DFT results

- Mg2Al2Te4Se (P-3m1): HSE06+D3 calculated direct gap Eg,dir 1.746 eV
- tetragonal BaTa₂O₆ (barium tantalum oxide) (P4/mmm), on the lattice of SrTa2O6: DFT (PBEsol) calculated direct gap Eg,dir 2.553 eV [experiment: unstrained BaTa2O6 (tetragonal, P4/mbm): band gap = 3.8 eV]